Q: What does PBEsol (partly with r2SCAN force constants) + T-matrix and Boltzmann transport give for Nb on C's site in C (space group Fd-3m) (charge +1, Nb relaxed off the site, no free-carrier scattering, 1e20 defects/cm³, 300 K, relaxation-time approximation) (remark: the same calculation in r2SCAN missed its lab check on dopants that give free carriers; from a small supercell, whose images affect the defect strongly)?
A: The upper cutoff frequency for 50% of the cumulative phonon thermal conductivity is 6.1 THz and the phonon MFP Λ at κ_cum/κ_L = 50% is 190 nm.

Q: What does ωB97M-V/C-PCM//B3LYP-D4 give for the oxidation of GeH(GeH₃)(SiH₃)–SiH₃ (SiGe model cluster) at the Ge–Si bond by CH3COOOH(aq) (microsolvated by 3 additional waters, 1 mol/L etchant, concerted oxidation) (remark: this method missed its lab check)?
A: The Gibbs free energy of the reactant complex relative to the separated reactants at 25 °C is 37.1 kJ/mol, the Gibbs energy of the transition state relative to the separated reactants (Ge-O forms, Si-O forms, Ge-Si breaks, O-O breaks and H transfer, 25 °C) is 130.6 kJ/mol and the Gibbs free energy of the product complex relative to the separated reactants at 25 °C is -382.9 kJ/mol.

Task: estimate the ωB97X-D3(BJ) result for gaseous [(MgBr2)2]⁻ (doublet, rearranged, anion of: magnesium dibromide dimer).
Answer: minimum Hirshfeld charge on a single Mg atom 0.04 e, highest q_Hirshfeld among the Mg atoms 0.33 e, minimum Hirshfeld charge on a single Br atom -0.45 e, highest q_Hirshfeld among the Br atoms -0.31 e, min. Hirshfeld spin on one Mg atom 0.01 and maximum Hirshfeld atomic spin population for Mg 0.86

Task: estimate the r2SCAN+rVV10 result for the reaction SiH3Cl(g) → SiH3* + Cl* (dissociative adsorption; SiH3 goes to the C atom and Cl to the Si atom) at an atom of a step's edge and a top atom bonded to it (bare C and bare Si) on otherwise H-covered 4H-SiC(0001) with bilayer steps (2.62 nm² cell).
Answer: bond distance of the new Si-C bond in the product state 1.92 angstrom and bond distance of the new Cl-Si bond in the product state 2.08 angstrom

Task: estimate the rev-vdW-DF2 result for TaSi₂(101̄0) surface (space group P6₄22) (outer planes as cut: Ta/Si2/Si/Ta2 at depths of 0.0/0.7/1.3/2.1 Å) (remark: not checked against measurements).
Answer: vacuum work function 4.1 eV
Experimentally, TaSi2 (P6222) has a work function of 4.71 eV (298 K).

Q: What does r2SCAN meta-GGA give for a Si dangling bond (backed by three Si) near the interface of Al2O3 on Si(001) (0.6 Å into the Si from interface 2, the lower (001) face of Si against Al2O3) (remark: one site in one model; one charge is only metastable; the same calculation in HSE06 failed its lab check)?
A: The defect level (+1/0) above E_V of silicon is -0.25 eV.

Q: What does rev-vdW-DF2 give for the band of the rock of BH2 bonded to two Ge (one mode per cell) at the reacting site after the step BH3(g) → BH2* + H* (at the two atoms of one dimer (bare Ge and bare Ge)) on clean Si(001)-2×1 (2.4 nm² cell) (remark: not checked against measurements; the product may have lower forms)?
A: The IR intensity per cell with the field normal to the surface is 0.0 km/mol.

Q: What does LAK ΔSCF on r2SCAN geometries give for amorphous InGaZnO_x (In/Ga/Zn molar ratio 2/1/1) (defect-free, melt-quenched sample 1) (remark: such values missed their lab check; a learned potential made the glass)?
A: The change in the mean O 1s − In 3d binding energy difference relative to crystalline In₂O₃ is 0.00 eV, the Δ(ΔBE) vs. crystalline β-Ga₂O₃ (mean O 1s BE minus mean Ga 2p BE) is -0.33 eV and the change in the mean O 1s − Zn 2p binding energy difference relative to crystalline ZnO is -0.42 eV.

Q: What does DFT-LDA give for ZrO₂ (Pca2₁) doped with Ce at 6.25% of the cation sublattice ((111) thin film, in-plane biaxial strain -3%, one Zr₃₀Ce₂O₆₄ quasirandom supercell, homogeneous ferroelectric switching with the path passing through the tetragonal polymorph) (remark: not checked against measurements)?
A: The ΔE_sw (switching barrier) is 24.6 meV per formula unit, the relative energy of the reversed state (initial state = 0, dopants not redistributed) is 10.6 meV per formula unit and the spontaneous polarization P_s (half the switched charge along c) is 58.4 μC/cm2.

Q: What does PBEsol on r2SCAN geometries give for the Holt-type inversion domain boundary on (101̄0) in GaN (space group P6₃mc) (after shear displacement parallel to the boundary plane, starting from the ideal structure) (remark: not checked against measurements)?
A: The fault energy per unit area is 3234 mJ/m².

Q: What does r2SCAN+rVV10 with PBEsol's Born charges and ε∞ give for TiO₂ (rutile) ((110) film at +3% biaxial strain, space group Ima2, the ideal rutile cell's axes a ≤ b, single domain at 0 K and fixed strain) (remark: this method missed its lab check; the cell is polar, so this may be a frozen ferroelectric's response; undoped rutile TiO2 comes out much too soft)?
A: The average total (electronic + ionic) dielectric constant is 183, the out-of-plane static dielectric constant is 103, the total (electronic + ionic) dielectric constant along a is 118, the b-axis static dielectric constant is 118 and the static permittivity parallel to the c axis is 313.

Task: estimate the r2SCAN-D4//ωB97X-D3(BJ) result for gaseous ClCO (name: chloroformyl radical) (remark: not checked against measurements).
Answer: vertical IP 10.28 eV, vertical electron affinity EA_v 1.27 eV, adiabatic electron affinity (AEA) with the anion as a loose complex of fragments 3.00 eV and negative-ion vertical detachment energy (ion made up of loosely held fragments) 3.74 eV

Task: estimate the r2SCAN on HSE06 geometries result for a complex of O replacing N and the Al vacancy in w-AlN (charge +1, spin 3/2, about Cs symmetry, nucleus: Al with 4 N at 1.88 to 1.90 Å, 1.9 Å from the atom with the most spin, mean of 2 alike) (remark: a state with opposed spins is lower; the ground state is unsure; the isotropic part lacks core polarization).
Answer: ²⁷Al Fermi contact coupling A_iso -9.24 MHz and ²⁷Al dipolar hyperfine coupling b (A_∥ = a_iso + 2b) 0.37 MHz

Task: estimate the r2SCAN+rVV10 on rescaled rev-vdW-DF2 geometries result for germanium substituting for a single silicon atom 3.1 Å beneath the nickel-terminated (100) surface of delta-Ni₂Si (crystal axes b, a, c in order of increasing length) (remark: the same calculation in rev-vdW-DF2 missed its lab check on pure metals; the clean slab may be magnetic).
Answer: substitutional energy of Ge at the Si site (μ_Ge and μ_Si from the pure solids) 0.80 eV

Q: What does r2SCAN molecular dynamics give for the recoil ejection of SH from the surface of Ge(100)-(2×1), with one SH and one H on each dimer, and every SH on the same side of the row (1.28 nm² cell, 0 K, one simulation of a 3.325 eV kick along the outward normal to the whole SH unit, which is anchored by 1 S-Ge bond and whose S sits 0.23 Å below the top atom)?
A: The ΔE_pot(t = 13.09 fs) is 0.74 eV, the ΔE_pot(t = 26.08 fs) is 1.53 eV, the ΔE_pot(t = 45.88 fs) is 2.28 eV, the ΔE_pot(t = 70.08 fs) is 2.67 eV and the ΔE_pot(t = 103.08 fs) is 2.89 eV.

Q: What does r2SCAN meta-GGA give for TaAl₃ (space group I4/mmm) (D022 structure, in tension along [110], other stresses relaxed)?
A: The tensile modulus at low strain is 322 GPa.